{"compound": "rhombohedral BaPdHgIn", "space_group": "No. 160", "method": "r2SCAN+SOC", "enthalpy of formation [eV atom⁻¹]": -0.55}
{"compound": "tetragonal GePtO4", "space_group": "No. 109", "method": "r2SCAN meta-GGA", "volume [Å³/atom]": 10.1}
{"compound": "trigonal RbLiZrF6", "space_group": "No. 149", "method": "GGA-PBEsol", "G_VRH [GPa]": 11.11, "polycrystalline Young's modulus (Hill) [GPa]": 28.95, "single-crystal elastic constant C11 [GPa]": 45.35, "single-crystal elastic constant C12 [GPa]": 20.52, "single-crystal elastic constant C13 [GPa]": 14.93}
{"compound": "tetragonal CaAgGa2Ge", "space_group": "No. 107", "method": "HSE06 hybrid DFT", "computed E_gap [eV]": 0.00}
{"compound": "tetragonal LaNiO2", "space_group": "No. 123", "method": "HSE03", "total magnetic moment per atom [μB per atom]": 0.24}
{"compound": "orthorhombic Pb2MgSSe2", "space_group": "No. 44", "system": "+1.5% uniaxial strain along [100]", "method": "optB88-vdW", "volume [Å³/atom]": 26.5}
{"compound": "monoclinic Ni10SnSb", "space_group": "No. 12", "method": "optB86b-vdW", "remark": "doubtful: it includes the strain energy of another functional's geometry", "enthalpy of formation [eV atom⁻¹]": -0.09}
{"compound": "OsSi4P4", "space_group": "P1", "system": "-3% uniaxial strain along [010]", "method": "GGA-PBEsol", "volume [Å³/atom]": 16.4}
{"compound": "RbK2TlCl4", "space_group": "P2/m", "method": "GGA-PBEsol", "lowest zone-centre optic mode frequency (negative when imaginary) [1/cm]": 36.40, "one-third of the trace of the high-frequency dielectric tensor": 2.813, "isotropically averaged refractive index n(λ → ∞)": 1.677}
{"compound": "orthorhombic CdPtSn2O6", "space_group": "No. 65", "method": "r2SCAN meta-GGA", "volume [Å³/atom]": 12.6}
{"compound": "orthorhombic HfZrB4", "space_group": "No. 47", "system": "1 + 1 superlattice", "method": "r2SCAN meta-GGA", "mean bond length at the Hf site for 12-fold coordination [Å]": 2.526}
{"compound": "monoclinic Sr2Au4ZnAgAl4", "space_group": "No. 12", "method": "HSE06 hybrid DFT", "volume [Å³/atom]": 21.2}